Calculations on holes in Al₂ZnB₂₈ [No. 1] with r²SCAN + spin-orbit coupling (remark: The undoped crystal's own electrons and holes change the coefficient by 10 μV/K or more up to 10¹⁹ per cm³ at 900 K, and the second set's often at heavier doping and lower temperature too. Those values hang on the gap, and on giving electrons and holes the same relaxation time. r2SCAN usually makes a gap too narrow. HSE06 gives these bands a gap of 1.27 eV) yield a thermopower S with 1e+18 carriers/cm³ at 300 K of 576 μV/K, a thermopower S with 1e+19 carriers/cm³ at 300 K of 378 μV/K, a thermopower S with 1e+20 carriers/cm³ at 300 K of 188 μV/K and a thermopower S with 1e+21 carriers/cm³ at 300 K of 50 μV/K.
Calculations on holes in AuRbO₂ [No. 63] with r²SCAN + spin-orbit coupling yield a thermopower S with 1e+18 carriers/cm³ at 300 K of 729 μV/K, a thermopower S with 1e+19 carriers/cm³ at 300 K of 531 μV/K, a thermopower S with 1e+20 carriers/cm³ at 300 K of 333 μV/K and a thermopower S with 1e+21 carriers/cm³ at 300 K of 143 μV/K.
With r²SCAN + spin-orbit coupling, we obtain for electrons in ordered Mg₀.₅Zn₀.₅Te [No. 31] a thermopower S with 1e+18 carriers/cm³ at 300 K of -263 μV/K, a thermopower S with 1e+19 carriers/cm³ at 300 K of -100 μV/K and a thermopower S with 1e+20 carriers/cm³ at 300 K of -53 μV/K.
Calculations on electrons in Pt₂PdMgO₆ [No. 65] with r²SCAN + spin-orbit coupling (remark: The undoped crystal's own electrons and holes change the coefficient by 10 μV/K or more up to 10¹⁹ per cm³ at 900 K, and the second set's often at heavier doping and lower temperature too. Those values, of which some even have their sign reversed, hang on the gap, and on giving electrons and holes the same relaxation time. r2SCAN usually makes a gap too narrow. HSE06 gives these bands a gap of 2.18 eV) yield a thermopower S with 1e+18 carriers/cm³ at 300 K of -662 μV/K, a thermopower S with 1e+19 carriers/cm³ at 300 K of -464 μV/K, a thermopower S with 1e+20 carriers/cm³ at 300 K of -269 μV/K and a thermopower S with 1e+21 carriers/cm³ at 300 K of -108 μV/K.
Calculations on holes in ZnCa₄O₅ [No. 79] with r²SCAN + spin-orbit coupling yield a thermopower S with 1e+18 carriers/cm³ at 300 K of 789 μV/K, a thermopower S with 1e+19 carriers/cm³ at 300 K of 590 μV/K, a thermopower S with 1e+20 carriers/cm³ at 300 K of 392 μV/K and a thermopower S with 1e+21 carriers/cm³ at 300 K of 192 μV/K.
Calculations on electrons in ordered GeSe₀.₅S₀.₅ [No. 26] with HSE06 + spin-orbit coupling yield a thermopower S with 1e+18 carriers/cm³ at 300 K of -570 μV/K, a thermopower S with 1e+19 carriers/cm³ at 300 K of -374 μV/K, a thermopower S with 1e+20 carriers/cm³ at 300 K of -189 μV/K and a thermopower S with 1e+21 carriers/cm³ at 300 K of -50 μV/K.
With HSE06 + spin-orbit coupling, we obtain for holes in lanthanum niobate [No. 13] a thermopower S with 1e+18 carriers/cm³ at 300 K of 604 μV/K, a thermopower S with 1e+19 carriers/cm³ at 300 K of 407 μV/K, a thermopower S with 1e+20 carriers/cm³ at 300 K of 223 μV/K and a thermopower S with 1e+21 carriers/cm³ at 300 K of 100 μV/K.
Calculations on holes in TlAlSe2 [I4/mcm] with r²SCAN + spin-orbit coupling (remark: The undoped crystal's own electrons and holes change the coefficient by 10 μV/K or more up to 10¹⁸ per cm³ at 600 K and up to 10¹⁹ at 900 K, and the second set's often at heavier doping and lower temperature too. Those values hang on the gap, and on giving electrons and holes the same relaxation time. r2SCAN usually makes a gap too narrow. HSE06 gives these bands a gap of 0.79 eV) yield a thermopower S with 1e+18 carriers/cm³ at 300 K of 516 μV/K, a thermopower S with 1e+19 carriers/cm³ at 300 K of 320 μV/K, a thermopower S with 1e+20 carriers/cm³ at 300 K of 134 μV/K and a thermopower S with 1e+21 carriers/cm³ at 300 K of 26 μV/K.
With HSE06 + spin-orbit coupling, we obtain for holes in ScCuSrSe₃ [No. 11] a thermopower S with 1e+18 carriers/cm³ at 300 K of 528 μV/K, a thermopower S with 1e+19 carriers/cm³ at 300 K of 333 μV/K, a thermopower S with 1e+20 carriers/cm³ at 300 K of 158 μV/K and a thermopower S with 1e+21 carriers/cm³ at 300 K of 23 μV/K.
Calculations on holes in hexagonal cadmium selenide with HSE06 + spin-orbit coupling yield a thermopower S with 1e+18 carriers/cm³ at 300 K of 506 μV/K, a thermopower S with 1e+19 carriers/cm³ at 300 K of 312 μV/K, a thermopower S with 1e+20 carriers/cm³ at 300 K of 138 μV/K and a thermopower S with 1e+21 carriers/cm³ at 300 K of 40 μV/K.
With HSE06 + spin-orbit coupling, we obtain for holes in AlBa₂SbO₆ [No. 225] a thermopower S with 1e+18 carriers/cm³ at 300 K of 723 μV/K, a thermopower S with 1e+19 carriers/cm³ at 300 K of 525 μV/K, a thermopower S with 1e+20 carriers/cm³ at 300 K of 329 μV/K and a thermopower S with 1e+21 carriers/cm³ at 300 K of 146 μV/K.
With r²SCAN + spin-orbit coupling, we obtain for holes in 15R-silicon carbide a thermopower S with 1e+18 carriers/cm³ at 300 K of 607 μV/K, a thermopower S with 1e+19 carriers/cm³ at 300 K of 410 μV/K, a thermopower S with 1e+20 carriers/cm³ at 300 K of 218 μV/K and a thermopower S with 1e+21 carriers/cm³ at 300 K of 64 μV/K.